Simulation summary

| Formula | Space group | System | Functional | Remark | Result |
|---|---|---|---|---|---|
| Ir<sub>2</sub>PtPdSi<sub>4</sub> | No. 6 | - | PBE | - | density of states within about 0.4 eV of the Fermi energy 0.168 states/eV per atom |
| BaSrTi2Te6 | P-6m2 | - | LDA | - | density of states within about 0.4 eV of the Fermi energy 0.527 states/eV per atom |
| CuGaS2 | R-3m | neutral Cu vacancy, 28-atom cell | LDA | - | density of states within about 0.4 eV of the Fermi energy 0.409 states/eV per atom |
| HfNbSe<sub>4</sub> | - | bromine atom occupying a selenium lattice site (next to 1 Hf and 2 Nb) in a sheet, 12.5% Br-doped | r2SCAN | doubtful: the cells may differ in a second way, such as a distortion that only some of them made, so their differences needn't come from the stated change | density of states within about 0.4 eV of the Fermi energy 0.316 states/eV per atom |
| In<sub>2</sub>AlP<sub>3</sub> | No. 164 | neutral indium vacancy defect, 24-site supercell | vdW-DF-cx | - | density of states within about 0.4 eV of the Fermi energy 0.521 states/eV per atom |
| SnGeSi | No. 156 | - | TPSS | - | density of states within about 0.4 eV of the Fermi energy 0.046 states/eV per atom |
| CrNbS4 | P-6m2 | Co substituting for Cr, 1 in 4 | optB86b-vdW | doubtful: the cells may be in different spin or electronic states, so their differences needn't come from the stated change | density of states within about 0.4 eV of the Fermi energy 0.627 states/eV per atom; spin polarisation near the Fermi level 17.74 %; total spin moment per cell 2.912 μ_B; largest single-site spin moment (m<sub>max</sub>) 1.151 μ_B |
| WMo<sub>2</sub>C<sub>3</sub> | No. 187 | - | LDA | - | density of states within about 0.4 eV of the Fermi energy 0.220 states/eV per atom |
| ordered SnSSe<sub>0.5</sub>Te<sub>0.5</sub> | No. 1 | neutral selenium on the tin site (site 3 of 4), 24-site supercell | vdW-DF2 | - | density of states within about 0.4 eV of the Fermi energy 0.254 states/eV per atom |
| W<sub>3</sub>AlC<sub>2</sub> | No. 194 | indium atom occupying an aluminum lattice site, 16.7% In-doped | WC | - | density of states within about 0.4 eV of the Fermi energy 0.599 states/eV per atom |
| TiNbN<sub>2</sub> | No. 141 | - | WC | - | density of states within about 0.4 eV of the Fermi energy 0.470 states/eV per atom |
| ordered CoNiAs<sub>0.5</sub>P<sub>1.5</sub> | No. 25 | - | LAK | - | density of states within about 0.4 eV of the Fermi energy 0.512 states/eV per atom |
| PbGeSi6C6Sn2 | Pm | - | r2SCAN | - | density of states within about 0.4 eV of the Fermi energy 0.140 states/eV per atom |
| Hf<sub>4</sub>N<sub>3</sub> | No. 160 | neutral hafnium vacancy defect (site 1 of 4), 28-site supercell | PBE | - | density of states within about 0.4 eV of the Fermi energy 0.387 states/eV per atom |
| ordered Sn<sub>0.5</sub>Si<sub>1.5</sub>GeC | No. 160 | bismuth atom occupying a tin lattice site, 1 in every 4 substituted | rSCAN | - | density of states within about 0.4 eV of the Fermi energy 0.163 states/eV per atom |
| ordered Ta<sub>1.5</sub>Nb<sub>0.5</sub>TiC<sub>3</sub> | No. 6 | neutral interstitial nitrogen, 24-site supercell | PBE | - | density of states within about 0.4 eV of the Fermi energy 0.303 states/eV per atom |
| molybdenum mononitride (MoN) | No. 194 | chromium atom occupying a molybdenum lattice site (site 1 of 2), 1 in every 16 substituted | r2SCAN | doubtful | density of states within about 0.4 eV of the Fermi energy 0.436 states/eV per atom |
| Fe6PtPd | P4/mmm | - | r2SCAN | - | density of states within about 0.4 eV of the Fermi energy 0.868 states/eV per atom; spin polarisation near the Fermi level -70.86 %; largest single-site spin moment (m<sub>max</sub>) 2.970 μ_B |
| Ba3Pd6P3Sb2As | Cm | - | LAK | - | density of states within about 0.4 eV of the Fermi energy 0.334 states/eV per atom |
| ordered Si<sub>2.5</sub>Ge<sub>0.5</sub>C<sub>2</sub> | No. 8 | neutral interstitial copper, 30-site supercell | PBEsol | - | density of states within about 0.4 eV of the Fermi energy 0.092 states/eV per atom |
| ZrTiS2Se2 | Pm | - | r²SCAN+D3(BJ) | - | density of states within about 0.4 eV of the Fermi energy 0.095 states/eV per atom |
| O1-cobalt(IV) oxide | No. 164 | nitrogen atom occupying an oxygen lattice site, 1 in every 18 substituted | r²SCAN+D3(BJ) | - | density of states within about 0.4 eV of the Fermi energy 0.616 states/eV per atom; spin polarisation near the Fermi level -75.79 %; total spin moment per cell 8 μ_B; largest single-site spin moment (m<sub>max</sub>) 0.745 μ_B |
| LuLaPt2Bi2 | R3m | Pb substituting for Bi (4-fold site), 12.5% Pb | PBE | - | density of states within about 0.4 eV of the Fermi energy 0.196 states/eV per atom |
| CoNiSi<sub>4</sub> | No. 59 | - | LDA | - | density of states within about 0.4 eV of the Fermi energy 0.207 states/eV per atom |